Computed values

[PBE+D3(BJ)] Hf2ZrSe3Te3 [Cm, #8]: average layer spacing d_avg = 6.396 Å
[r2SCAN+D3(BJ)] MoSSe [Cm, #8]: average layer spacing d_avg = 6.347 Å
[PBE+D3(BJ)] In6TeSSe4 [Cm, #8]: average layer spacing d_avg = 12.81 Å
[r2SCAN+D3(BJ)] AgP2VSe6 [C2, #5]: average layer spacing d_avg = 6.642 Å
[PBE+D3(BJ)] Mo2V2Se3Te5 [Pm, #6]: average layer spacing d_avg = 12.64 Å
[PBE+D3(BJ)] Bi2Sb4Se3Te6 [C2/m, #12]: average layer spacing d_avg = 9.829 Å
[PBE+D3(BJ)] Hf3TaS3Se5 [Pm, #6]: average layer spacing d_avg = 5.986 Å
[PBE+D3(BJ)] HfSnS2Se2 [Pm, #6]: average layer spacing d_avg = 5.984 Å
[PBE+D3(BJ)] HfNbS4 [P2/m]: average layer spacing d_avg = 5.722 Å
[PBE+D3(BJ)] HfTaTe4 [P2/m]: average layer spacing d_avg = 6.554 Å
[PBE+D3(BJ)] Bi4Sb2Te9 [Cm]: average layer spacing d_avg = 10.06 Å
[PBE+D3(BJ)] WMoS3Se [Cm, #8]: average layer spacing d_avg = 6.114 Å
[PBE+D3(BJ)] Hf3TaSe8 [C2/m]: average layer spacing d_avg = 6.086 Å
[PBE+D3(BJ)] HfSn3S4Se4 [Pm, #6]: average layer spacing d_avg = 5.948 Å
[PBE+D3(BJ)] Hf3TiSe8 [C2/m, #12]: average layer spacing d_avg = 6.031 Å
[PBE+D3(BJ)] HfZrSe2Te2 [P2/m]: average layer spacing d_avg = 6.410 Å
[PBE+D3(BJ)] InGaSeTe [Cm, #8]: average layer spacing d_avg = 8.533 Å
[PBE+D3(BJ)] ZrSnTe4 [P2/m]: average layer spacing d_avg = 6.343 Å
[PBE+D3(BJ)] NbWS3Se [C2/m, #12]: average layer spacing d_avg = 6.079 Å
[r2SCAN+D3(BJ)] SbGaSe2Te [Cm, #8]: average layer spacing d_avg = 9.581 Å
[PBE+D3(BJ)] CuNi3I8 [C2/m, #12]: average layer spacing d_avg = 6.380 Å
[PBE+D3(BJ)] WMo2Se6 [Cm, #8]: average layer spacing d_avg = 6.345 Å
[r2SCAN+D3(BJ)] Nb2W2MoS10 [Cm, #8]: average layer spacing d_avg = 6.029 Å
[PBE+D3(BJ)] Ge3Si3P4As2 [Cm]: average layer spacing d_avg = 6.319 Å
[rVV10] molybdomenite (PbSeO3): average layer spacing d_avg = 4.201 Å
[PBE+D3(BJ)] BiSbTe3 [P2_1/m, #11]: average layer spacing d_avg = 10.01 Å
[PBE+D3(BJ)] PbMnCl2I2 [P2/m, #10]: average layer spacing d_avg = 6.403 Å
[PBE+D3(BJ)] InGaSe2 [Cm, #8]: average layer spacing d_avg = 8.152 Å
[PBE+D3(BJ)] VSnS3Se [P2_1/m, #11]: average layer spacing d_avg = 5.529 Å
[PBE+D3(BJ)] TaSnSe4 [P2/m, #10]: average layer spacing d_avg = 5.906 Å
[PBE+D3(BJ)] As2Se3 [C2/m, #12]: average layer spacing d_avg = 6.582 Å
[r2SCAN+rVV10] WMoTe4 [Cm, #8]: average layer spacing d_avg = 7.128 Å